Calculated properties

We ran r²SCAN-L on Co4NiAu in P4/mmm and found that its average volume per atom is 12.1 Å³/atom.